First-principles data

Calculations on C5H5NS3 in P-1 with HSE06+D3(BJ) (remark: doubtful: it includes the strain energy of another functional's geometry) yield an enthalpy of formation of 0.03 eV atom⁻¹.
Calculations on VCu7 in Fm-3m with DFT-PBEsol yield a frequency of the lowest Γ-point optical mode (negative values denote imaginary frequencies) of 105.0 cm⁻¹.
Calculations on URuAl5 in P4/mmm with hybrid DFT (HSE06) (remark: not the ground state) yield a net magnetization of 0.31 Bohr magnetons per atom.
With DFT (r2SCAN), we obtain for Y3Tl in Pm-3m a DOS within ~0.2 eV of EF of 1.499 states/eV per atom and a Fermi velocity averaged over the Fermi surface of 2.319 10⁵ m/s.
With hybrid DFT (HSE06), we obtain for CsMnFeO6 in P-31m (remark: not the ground state; doubtful) a net magnetization of 0.55 Bohr magnetons per atom.
Calculations on La6CoSn2 in P-62m (+1.5% biaxial strain in the (0001) plane, other dimensions held) with hybrid DFT (HSE06) yield a DOS within ~0.2 eV of EF of 1.035 states/eV per atom, an elastic strain energy of 4.495 meV per atom and an average in-plane stress (σxx + σyy)/2 (tensile > 0) of 1.506 GPa.
With hybrid DFT (HSE06), we obtain for Nb6FeSb2 in P-62m an atomic volume of 17.9 Å^3/atom.
Calculations on Nb6C5N in P-31m (-1.5% biaxial strain in the (0001) plane) with DFT (r2SCAN) yield a (0001) out-of-plane strain of 0.993 %.